Calculated properties

Formula & Space group & Method & Calculated bandgap [eV] & observed \\
\hline
monoclinic Li4Pb2O3Cl2 & C2/m & HSE06 & 3.35 & - \\
monoclinic CdCo4VO8 & Cm & r2SCAN+U & 0.86 & - \\
monoclinic Ba2CuO2Br2 & P2_1/m & r2SCAN+rVV10 & 1.17 & - \\
orthorhombic Cs2KOsO6 & Cmcm & r²SCAN & 1.34 & - \\
VCrGeC & P63mc & PBE & 0.00 & - \\
hexagonal NaBC & P6_3/mmc & HSE06 & 1.47 & - \\
PbSnMo2S6 & P1 & r2SCAN+rVV10 & 0.51 & - \\
trigonal strontium dichloride & P-3m1 & HSE06 & 6.47 & SrCl2 (Fm-3m): band gap 7.5 eV \\